amorphous HfO2 with 6.7 OH/nm², reaction OH* + toluidine → C7H8N* + H2O (toluidine = p-toluidine), 1.19 nm² cell, gas at 10 Pa by transition-state theory on ωB97M-V//r2SCAN+rVV10 (remark: r2SCAN+rVV10 missed its lab check on sticking probabilities; one patch of a glass that a learned potential made) => log10 of the reaction probability at 250 °C -5.8
methylated amorphous SiO2 (a model of SiOCH), with 2.8 Si-CH3 and 1.4 OH per nm², carrying the product of O-H* + Mo(cht)(CO)3 → O-Mo(CO)3(cht·H)*, reaction Mo(CO)3(cht·H)* + H2 → MoH(CO)3* + cht·H2, 1.45 nm² cell, gas at 10 Pa by transition-state theory on rev-vdW-DF2//r2SCAN+rVV10 (remark: not checked against measurements; a higher saddle may lie on the way; one patch of a glass that a learned potential made; the precursor's own reaction is doubtful; the slab may have a lower form; with estimated vibrations) => log10 of the net turnover frequency in s⁻¹ at 150 °C, neglecting competing reactions -9.6, log10 of the net turnover frequency in s⁻¹ at 250 °C, neglecting competing reactions -7.4, log10 of the net turnover frequency in s⁻¹ at 350 °C, neglecting competing reactions -5.8, log10 of the net turnover frequency in s⁻¹ at 450 °C, neglecting competing reactions -4.7
bare (110) face of tungsten, reaction [C6H6N]* + MoCp2H2 → H* + [C6H6N]MoH(C5H5)2* (MoCp2H2 = bis(cyclopentadienyl)dihydridomolybdenum) at a full inhibitor layer of aniline (bound by aniline → C6H6N* + ½ H2; 2.7 per nm²), 1.48 nm² cell by optB88-vdW//r2SCAN+rVV10 (remark: not checked against measurements; from a constrained structure, not a true saddle; the true top may be higher) => transition-state energy referenced to the reactants at infinite separation 0.73 eV, activation barrier relative to the adsorbed state 1.73 eV
bare TiN(100), reaction Si2Cl6 → SiCl3* + SiCl3* at a full inhibitor layer of butanethiol (bound by BuSH → C4H9S* + ½ H2; 5.6 per nm²), 1.78 nm² cell, gas at 10 Pa by transition-state theory on optB88-vdW//r2SCAN+rVV10 (remark: not checked against measurements; from a constrained structure, not a true saddle; the final products' energy is unknown; the inhibitors move aside, over an unknown barrier; the reference layer relaxed to a lower form; with estimated vibrations) => log10 of the net turnover frequency in s⁻¹ at 250 °C, neglecting competing reactions -57.7, log10 of the net turnover frequency in s⁻¹ at 400 °C, neglecting competing reactions -45.2, log10 of the net turnover frequency in s⁻¹ at 550 °C, neglecting competing reactions -37.2
bare (10-10) face of ruthenium, reaction Hf(NMe2)4 → Hf(NMe2)3* + NMe2* (Hf(NMe2)4 = tetrakis(dimethylamido)hafnium) at a full inhibitor layer of aniline (bound by aniline → C6H6N* + ½ H2; 3.3 per nm²), 0.92 nm² cell by rev-vdW-DF2//r2SCAN+rVV10 (remark: not checked against measurements; its electronic state is in doubt; r2SCAN+rVV10's magnetism here may be an artefact; the inhibitors move aside, over an unknown barrier) => transition-state energy referenced to the reactants at infinite separation 2.08 eV, transition-state destabilization by the inhibitor (positive if raised), inhibited minus uninhibited surface at their respective best sites 5.58 eV, reaction energy with the products still adsorbed, referenced to the separated reactants 1.45 eV